DFT results

monoclinic HfO₂, Fᵢ–S_O complex, in its lowest form at each charge / r²SCAN (remark: not checked against measurements) / lowest principal value of the elastic dipole tensor for q = +1, EF = E_VBM (positive = expansive): 9.5 eV / intermediate principal component of the defect elastic dipole in charge state +1, Fermi energy at the valence-band maximum, positive for a defect that expands the host: 20.2 eV / maximum principal elastic dipole, charge +1, EF − E_VBM = 0 (positive for expansion): 25.4 eV
AlN, C_N–Be_Al complex, in its lowest form at each charge / DD-r²SCAN (remark: not checked against measurements) / lowest principal value of the elastic dipole tensor for q = -1, EF = E_VBM (positive = expansive): -5.8 eV / intermediate principal component of the defect elastic dipole in charge state -1, Fermi energy at the valence-band maximum, positive for a defect that expands the host: 5.3 eV / maximum principal elastic dipole, charge -1, EF − E_VBM = 0 (positive for expansion): 5.3 eV
wurtzite GaN [P63mc], Sn on Ga's site next to a vacancy of Ga, in its lowest form at each charge / r²SCAN (remark: not checked against measurements) / lowest eigenvalue of the elastic dipole tensor in charge state 0 (positive for lattice expansion): 7.7 eV / middle principal value of the elastic dipole tensor Pij at q = 0 (positive = expands the crystal): 9.8 eV / largest eigenvalue of the defect force-dipole tensor at charge 0 (positive when the defect expands the lattice): 11.6 eV
Si, S_Si–Bi_Si complex, in its lowest form at each charge / DD-r²SCAN / lowest eigenvalue of the elastic dipole tensor in charge state 0 (positive for lattice expansion): 4.8 eV / middle principal value of the elastic dipole tensor Pij at q = 0 (positive = expands the crystal): 4.8 eV / largest eigenvalue of the defect force-dipole tensor at charge 0 (positive when the defect expands the lattice): 13.8 eV
rutile SnO2 [P42/mnm], Fe on Sn's site, in its lowest form at each charge / r²SCAN (remark: the supercell may bias an open shell's anisotropy; not checked against measurements) / lowest principal value of the elastic dipole tensor for q = +1, EF = E_VBM (positive = expansive): -15.9 eV / intermediate principal component of the defect elastic dipole in charge state +1, Fermi energy at the valence-band maximum, positive for a defect that expands the host: -14.3 eV / maximum principal elastic dipole, charge +1, EF − E_VBM = 0 (positive for expansion): -9.5 eV
ordered Hf₀.₅Zr₀.₅O₂ [Pc], Hᵢ–Y_Zr complex, an ordered alloy, in its lowest form at each charge / DD-r²SCAN (remark: not checked against measurements) / lowest principal value of the elastic dipole tensor for q = -2, EF = E_VBM (positive = expansive): 4.7 eV / intermediate principal component of the defect elastic dipole in charge state -2, Fermi energy at the valence-band maximum, positive for a defect that expands the host: 11.7 eV / maximum principal elastic dipole, charge -2, EF − E_VBM = 0 (positive for expansion): 23.4 eV
4H-SiC, vanadium-for-silicon substitution complexed with a phosphorus-for-carbon substitution, in its lowest form at each charge / r²SCAN (remark: not checked against measurements) / lowest eigenvalue of the elastic dipole tensor in charge state 0 (positive for lattice expansion): 12.8 eV / middle principal value of the elastic dipole tensor Pij at q = 0 (positive = expands the crystal): 25.6 eV / largest eigenvalue of the defect force-dipole tensor at charge 0 (positive when the defect expands the lattice): 25.6 eV
alpha-CaF₂, La_Ca–La_Ca complex, in its lowest form at each charge / DD-r²SCAN (remark: the spin is unsure; the supercell may bias an open shell's anisotropy; not checked against measurements) / lowest eigenvalue of the elastic dipole tensor in charge state 0 (positive for lattice expansion): 8.7 eV / middle principal value of the elastic dipole tensor Pij at q = 0 (positive = expands the crystal): 13.7 eV / largest eigenvalue of the defect force-dipole tensor at charge 0 (positive when the defect expands the lattice): 20.1 eV